Task: estimate the r2SCAN+rVV10 with HSE06 band edges result for rhombohedral GeTe(11-20) on a ferroelectric orthorhombic ZrO2(110) substrate.
Answer: band offset VBM(film) − VBM(substrate) 4.00 eV and band offset CBM(film) − CBM(substrate) -0.797 eV